Simulation summary

* ordered Ge0.25Si0.75C (space group P-4m2): r2SCAN meta-GGA formation enthalpy -0.12 eV atom⁻¹
* Al3F12MgNO (space group R3m): r2SCAN+rVV10 computed bandgap energy 2.18 eV
* Li5Al10Nb3V2N20 (space group P21): SCAN net magnetization 0.00 μB per atom
* Cu2HfO3 (copper hafnium oxide) (space group P63cm): r2SCAN+U average volume per atom 13.5 Å³/atom
* Ga5Al7O17 (gallium aluminum oxide) (space group Cm): r2SCAN meta-GGA computed bandgap energy 3.29 eV
* F6SiTl2 (space group P-3m1): r2SCAN+rVV10 formation enthalpy -2.90 eV atom⁻¹
* Pt2Ga2O7 (platinum gallium oxide) (space group C2/m), temperature: 300: HSE06 hybrid DFT κ_L,c (300 K, BTE, HSE06) 15.23 W/mK
* CsIn2Sb2 (cesium indium antimonide) (space group Immm): r2SCAN+rVV10 G 8 GPa, E-modulus 21.3 GPa
* LaPd4Ag (space group Cmmm), (100) surface: r2SCAN meta-GGA specific surface energy 1.27 J m-2
* KSnSb (potassium tin antimonide) (space group P63mc): HSE06 hybrid DFT computed min. direct gap 0.78 eV
* Ge2SbO6 (space group P-31m): r2SCAN+rVV10 average volume per atom 10.6 Å³/atom
* MgPtH (space group P4/mmm): r2SCAN meta-GGA net magnetization 0.00 μB per atom
* TiRuTe (titanium ruthenium telluride) (space group F-43m), temperature: 300, bands: hse06, carriers: holes, doping: 19: phonons at Γ and the response to a field (r2SCAN) AMSET input static dielectric constant ε_0 29.3, effective polar-mode energy E_po 37 meV
* LiGe (lithium germanide) (space group P2/m): r2SCAN, for the best-conducting or the mean polarisation energy of the first plasmon for the polarisation of highest conductivity or averaged over polarisations 15.37 eV
* As2Te (space group R-3): HSE06+D3 average volume per atom 23.8 Å³/atom
* YBiV2O8 (yttrium bismuth vanadium oxide) (space group I-4): r2SCAN meta-GGA bulk modulus 147 GPa